Calculated properties

Task: estimate the HSE06 (partly with r²SCAN force constants) + T-matrix and Boltzmann transport result for interstitial Co in 3C-SiC [F-43m] (charge -1, no free-carrier scattering, 1e20 defects/cm³) (remark: the same calculation in r2SCAN missed its lab check on dopants that give free carriers; the defect's scattering is probably a little low; may not be converged in the phonon mesh).
Answer: κ_lat at 300 K with defect-induced IFC changes alone (defect mass set to zero) 392 W/m·K